wurtzite ZnO with Mg on 33.3% of the cation sites, (0001) film at 0% biaxial strain, one quasi-random Zn32Mg16O48 cell, lowest unconstrained path found for polarization reversal in 48 formula units by LDA (remark: not checked against measurements) → polarization reversal barrier 59.9 meV per formula unit
Pca2₁ ZrO2, biaxial strain +2% in the (111) film plane, domain-wall-free switching along the path that swaps polar and spacer layers by HSE06 on r2SCAN+rVV10 geometries (remark: not checked against measurements; may be too low, as this method's own top may lie elsewhere; another path to the same state is lower) → polarization reversal barrier 41.7 meV per formula unit
polar orthorhombic (Pca21) ZrO2 with Ga on 12.5% of the cation sites and compensating vacancies on 3.12% of the O sites, stress-free, one quasi-random Zr28Ga4O62 cell, uniform polarization reversal with oxygen crossing the cation planes, through Pbcm by PBEsol (remark: not checked against measurements; the polar phase is strongly distorted; includes an atom's hop to another site) → polarization reversal barrier 136.6 meV per formula unit, energy of the polarization-reversed state with respect to the starting state, for a fixed dopant arrangement 20.4 meV per formula unit, half the switched polarization along c 77.2 μC cm⁻²
gadolinium-doped wurtzite GaN (8.33% of cation sites), (0001) epitaxial film, +1% biaxial strain, alloy modeled by one Ga44Gd4N48 SQS, polarization reversal of 48 formula units along the lowest path found without constraints by r²SCAN (remark: not checked against measurements) → polarization reversal barrier 89.8 meV per formula unit